Calculated properties

When Y2TeSeS (C2/m, monoclinic) is calculated with r2SCAN+rVV10, the mean Bader charge (Y) is 1.96 e, the mean Bader charge (Te) is -1.29 e, the mean Bader charge (Se) is -1.27 e and the mean Bader charge (S) is -1.36 e.

When Ta11Nb (Cmmm) is calculated with DFT-r2SCAN, the mean Bader charge (Ta) is -0.02 e and the mean Bader charge (Nb) is 0.17 e.

When AuGaSb (P-1, triclinic) is calculated with DFT-r2SCAN, the mean Bader charge (Au) is -0.71 e, the mean Bader charge (Ga) is 0.48 e and the mean Bader charge (Sb) is 0.23 e.

We ran DFT-r2SCAN on Hf2ZrNiPd3As4 (Pm, monoclinic) and found that its mean Bader charge (Hf) is 1.74 e, its mean Bader charge (Zr) is 1.64 e, its mean Bader charge (Ni) is -0.17 e, its mean Bader charge (Pd) is -0.48 e and its mean Bader charge (As) is -0.88 e.

We ran DFT-r2SCAN on ThNi2H2 (P6/mmm, hexagonal) and found that its mean Bader charge (Th) is 1.74 e, its mean Bader charge (Ni) is -0.46 e and its mean Bader charge (H) is -0.41 e.

When NaMg2IO6 (Pnnm, orthorhombic) is calculated with DFT-r2SCAN, the mean Bader charge (Na) is 0.89 e, the mean Bader charge (Mg) is 1.77 e, the mean Bader charge (I) is 3.69 e and the mean Bader charge (O) is -1.35 e.

When RbLiFe2Br8 (C2/m) is calculated with r2SCAN+U+rVV10, the mean Bader charge (Rb) is 0.88 e, the mean Bader charge (Li) is 0.91 e, the mean Bader charge (Fe) is 1.43 e and the mean Bader charge (Br) is -0.58 e.

When TaRuPt2 (I4/mmm, tetragonal) is calculated with DFT-r2SCAN, the mean Bader charge (Ta) is 1.69 e, the mean Bader charge (Ru) is -0.15 e and the mean Bader charge (Pt) is -0.77 e.

When BiCr2GeO8 (Cmmm, orthorhombic) is calculated with r2SCAN+U, the mean Bader charge (Bi) is 2.67 e, the mean Bader charge (Cr) is 2.01 e, the mean Bader charge (Ge) is 2.56 e and the mean Bader charge (O) is -1.16 e.

We ran r2SCAN+rVV10 on Y6AuTe2 (Pnma, orthorhombic) and found that its mean Bader charge (Y) is 1.03 e, its mean Bader charge (Au) is -2.82 e and its mean Bader charge (Te) is -1.67 e.

We ran r2SCAN+rVV10 on PbHS (P21/c, monoclinic) and found that its mean Bader charge (Pb) is 1.03 e, its mean Bader charge (H) is -0.02 e and its mean Bader charge (S) is -1.02 e.

When TiTaB (Cmcm, orthorhombic) is calculated with DFT-r2SCAN, the mean Bader charge (Ti) is 0.75 e, the mean Bader charge (Ta) is 0.42 e and the mean Bader charge (B) is -1.17 e.